Calculated properties

Compound & Space group & Case & Functional & Remark & Result \\
\hline
ScNbN2 & R3m & - & PET-MAD-S 1.6 (machine-learned potential) & - & C$_{44}$ 163.9 GPa; ν$_{VRH}$ 0.201; longitudinal wave velocity of the polycrystalline aggregate 8.802 km s⁻¹; isotropic aggregate V$_S$ 5.384 km s⁻¹; Θ$_D$ (elastic) 796.1 K \\
Sc2AsS & R-3m & - & PET-OMat-S (machine-learned potential) & - & C$_{44}$ 70.91 GPa; largest normal-mode wavenumber at the simulation cell's Brillouin-zone center 285.6 cm^-1; ν$_{VRH}$ 0.241; longitudinal wave velocity of the polycrystalline aggregate 6.154 km s⁻¹; isotropic aggregate V$_S$ 3.596 km s⁻¹; Θ$_D$ (elastic) 443.1 K \\
MgHf$_2$C & R$\bar{3}$m, #166 & - & PET-MAD-S 1.6 (machine-learned potential) & - & C$_{44}$ 36.86 GPa; ν$_{VRH}$ 0.227; longitudinal wave velocity of the polycrystalline aggregate 4.300 km s⁻¹; isotropic aggregate V$_S$ 2.555 km s⁻¹; Θ$_D$ (elastic) 321.8 K \\
MnCrB$_4$ & P6/mmm, #191 & 2 + 2 superlattice & LDA & doubtful & C$_{44}$ 179.1 GPa; MAE (positive for easy axis) -0.034 meV per atom; magneto-crystalline anisotropy energy (MAE) per volume (positive values favour an easy axis) -0.755 MJ/m³; orbital magnetic moment of the most magnetic element -0.002 μ_B; ν$_{VRH}$ 0.238; longitudinal wave velocity of the polycrystalline aggregate 9.817 km s⁻¹ \\